formula & symmetry & case & functional & remark & mean in-plane tensile surface stress [N/m] \\
\hline
Mo2N & I41/amd & (001) surface, ending in Mo over N & DFT-r2SCAN & - & 8.0 \\
SrGa4 & I4/mmm & (101) slab, terminated by half a layer of Sr, with Ga beneath & DFT-r2SCAN & - & 0.9 \\
wurtzite ZnS & P63mc & (11-20) surface, ending in ZnS over ZnS & DFT-r2SCAN & - & 0.2 \\
Zr4Al3C6 & P6_3/mmc & (10-12) slab, Al-terminated, with Zr (out of 3 Zr), C (out of AlC2), Al, C (out of 4 C), AlC (out of AlC2), Zr (out of 3 Zr), C, half a layer of C, Zr, Al, 2 Zr (out of 3 Zr), C (out of AlC2), Al, 3 C (out of 4 C), AlC (out of AlC2), 2 Zr (out of 3 Zr) and C beneath & DFT-r2SCAN & - & 2.3 \\
Ba2CaIn2P4 & C2/m & (100) slab, P-terminated, with In beneath & r2SCAN+rVV10 & - & 0.1 \\
GdAl & Cmcm & (100) surface, ending in Gd over 2 Al & DFT-r2SCAN & - & 1.8 \\
NpAu2Si2 & I4/mmm & (001) slab, terminated by half a layer of Au, with Si beneath & DFT-r2SCAN & - & 0.2 \\
ZrTi2N4 & Cmcm & (100) surface, ending in ZrTi2N4 over ZrTi2N4 & DFT-r2SCAN & - & 0.1 \\
SrCo2As2 & I4/mmm & (101) slab, As-terminated, with Co beneath & DFT-r2SCAN & - & 0.3 \\
Nb5B6 & Cmmm & (021) slab, terminated by half a layer of Nb, with Nb, Nb and B beneath & DFT-r2SCAN & - & 3.6 \\
UH12C8O6 & P-1 & (011) slab, H-terminated, with C and 2 H beneath & r2SCAN+rVV10 & - & 0.0 \\
foordite tin niobate & - & (100) slab, terminated by half a layer of Sn, with O beneath & DFT-r2SCAN & - & -0.2 \\
Sr(BF4)3 & P63/m & (10-10) surface, ending in half a plane of F over half a plane of F and B & DFT-r2SCAN & The work function lies outside the usual range, so it may be wrong & 0.3 \\
NaVSe2 & R-3m & (11-26) slab, Se-terminated, with NaV beneath & DFT-r2SCAN & - & 0.7 \\
FeNi5 & Cmmm & (010) slab, terminated by 2 Ni, with FeNi beneath & DFT-r2SCAN & - & 1.7 \\
Ti4CrSi3 & I4/mcm & (211) surface, ending in Ti over 2 Ti & DFT-r2SCAN & - & 1.5 \\